Simulation summary

According to r2SCAN, Cu$_{2}$Ga$_{5}$NO$_{2}$ (space group Cc) has a density of 6.32 g/cm³, an energy above competing phases of 76 meV/atom, a cohesive energy of 4.05 eV/atom and a states at Fermi level of 0.11 per eV per atom.

At the r2SCAN+U level, Ag$_{3}$NbNiO$_{5}$ (space group C2/m) shows a volume of 13.4 Å³/atom.

According to r2SCAN, In$_{3}$O$_{6}$Sc (space group C2) has a net moment of 0.00 μB/atom.

At the r2SCAN+rVV10 level, O$_{4}$Sn$_{2}$Zr (space group C2/m) shows a volume of 16.1 Å³/atom.

At the r2SCAN level, Cr$_{6}$Pt (space group C2/m) shows an energy of formation of -0.10 eV/atom.

At the the learned potential PET-MAD, at its own relaxed structure and not DFT's level, Sc$_{3}$Se$_{7}$ (space group P1) shows a volume in a learned potential, at its own relaxed structure of 25.40 Å³ per atom, a formation energy in a learned potential, at its own relaxed structures of -1.331 eV per atom and an energy above rivals in a learned potential, at its own relaxed structures of 153 meV per atom.

At the r2SCAN level, Ga$_{2}$NbO$_{5}$ (space group P$\bar{1}$) shows an energy of formation of -2.33 eV/atom.

According to r2SCAN+U, ScV3O6 (space group P1) has a volume of 10.5 Å³/atom.

At the r2SCAN+U+rVV10 level, O$_{5}$Sn$_{3}$V (space group Pmmn) shows an energy of formation of -1.58 eV/atom.

At the PBEsol level, Sc4Ni2C (space group Fd-3m) shows a net moment of 0.00 μB/atom.

At the r2SCAN+U level, Y3MnO6 (space group P21/c) shows a calculated band gap of 1.47 eV.

According to r2SCAN, FeNi2Ge2As (space group Pnma) has a net moment of 0.00 μB/atom.

According to r2SCAN, the (310) facet of As$_{3}$Ga$_{4}$LiPb (space group P$\bar{4}$3m) has a surface energy of 0.46 J/m2.

According to r2SCAN, Ba$_{2}$MoS$_{4}$ (space group Pnma) has a calculated band gap of 0.37 eV.

At the r2SCAN level, the (11$\bar{2}$2) facet of BaNaO$_{6}$ReTa (space group P6$_{3}$mc) shows a surface energy of 1.28 J/m2.

According to a learned potential, on a structure that the potential relaxed and DFT didn't, Co3H3SiO8 (space group P2/m) has a volume by a learned potential, on a structure that it relaxed and DFT didn't of 6.94 Å³ per atom, a formation energy by a learned potential, on a structure that it relaxed and DFT didn't of -1.573 eV per atom and an energy above rivals by a learned potential, on a structure that it relaxed and DFT didn't of 89 meV per atom.